Calculated properties

MACE-MPA-0 (machine-learned potential) predicts that BiLuBa2O6 (C2/m, #12) has a relative energy vs. the R-3 polymorph of 0.03 meV per atom.